Calculated properties

compound & space group & system & method & result \\
\hline
CaCrCl$_5$ & No. 15 & nonmagnetic calculation & DFT-PBEsol & lattice constant a 10.50 Å; lattice constant b 7.557 Å; lattice constant c 8.818 Å; density 2.757 g/cm³; mean distance to the nearest neighbour 2.346 Å \\
Mo$_4$Mn$_6$Fe$_7$C$_5$ & No. 8 & - & DFT-PBE & lattice constant a 10.82 Å; lattice constant b 7.513 Å; lattice constant c 6.525 Å; β of the conventional cell 120.4 ° \\
LiNbS$_3$ & No. 161 & - & DFT (r2SCAN) & lattice constant a 6.299 Å; lattice constant c 17.05 Å; density 3.334 g/cm³; mean distance to the nearest neighbour 2.349 Å \\
ordered Hf$_{0.5}$Zr$_{0.5}$O$_2$ & No. 88 & -0.8% uniaxial deformation along [001] & DFT-PBE & lattice constant a 5.112 Å; lattice constant c 10.44 Å; density 8.127 g/cm³; mean distance to the nearest neighbour 2.077 Å; shortest distance from O to its first shell of neighbours 2.076 Å; longest distance from O to its first shell of neighbours 2.082 Å \\
VHfTaC$_3$ & No. 156 & - & DFT-PBE & lattice constant a 3.151 Å; lattice constant c 30.46 Å; density 11.32 g/cm³; mean distance to the nearest neighbour 2.194 Å; shortest distance from C to its first shell of neighbours 2.146 Å; longest distance from C to its first shell of neighbours 2.308 Å \\
ScIn$_2$P$_2$As & No. 187 & - & r2SCAN+D3(BJ) & lattice constant a 4.417 Å; lattice constant c 9.803 Å; density 4.125 g/cm³; mean distance to the nearest neighbour 2.551 Å \\
BaSrZrTiO$_6$ & No. 47 & -2.4% uniaxial deformation along [010] & DFT-PBE & lattice constant a 4.137 Å; lattice constant b 5.632 Å; lattice constant c 5.816 Å; density 5.637 g/cm³; mean distance to the nearest neighbour 2.164 Å; shortest distance from Sr to its first shell of neighbours 2.816 Å \\
In3GaSe3S & - & sheet & DFT-PBEsol & lattice constant a 3.891 Å; lattice constant b 6.738 Å; mean distance to the nearest neighbour 2.520 Å; height between the outermost atoms 5.236 Å; shortest distance from Se to its first shell of neighbours 2.496 Å; longest distance from Se to its first shell of neighbours 2.674 Å \\
MoTeSe & R3m & +1% biaxial strain in the (0001) plane & PBE+D3(BJ) & lattice constant a 3.422 Å; lattice constant c 19.46 Å; density 7.635 g/cm³; mean distance to the nearest neighbour 2.600 Å; shortest distance from Se to its first shell of neighbours 2.544 Å; longest distance from Se to its first shell of neighbours 2.544 Å \\
ordered Mg$_{1.5}$Cd$_{1.5}$Sb$_2$ & No. 111 & at a pressure of 6 GPa & DFT-PBEsol & lattice constant a 6.455 Å; lattice constant c 6.257 Å; density 5.714 g/cm³; mean distance to the nearest neighbour 2.754 Å; shortest distance from Sb to its first shell of neighbours 2.734 Å; longest distance from Sb to its first shell of neighbours 2.801 Å \\
Co$_2$Cu & No. 140 & at a pressure of 9 GPa & DFT-PBE & lattice constant a 5.506 Å; lattice constant c 4.486 Å; density 8.862 g/cm³; mean distance to the nearest neighbour 2.222 Å; shortest distance from Co to its first shell of neighbours 2.211 Å; longest distance from Co to its first shell of neighbours 2.399 Å \\
YSc$_4$N$_5$ & No. 71 & - & DFT-PBE & lattice constant a 3.243 Å; lattice constant b 4.611 Å; lattice constant c 16.26 Å; density 4.628 g/cm³; mean distance to the nearest neighbour 2.256 Å; shortest distance from N to its first shell of neighbours 2.237 Å \\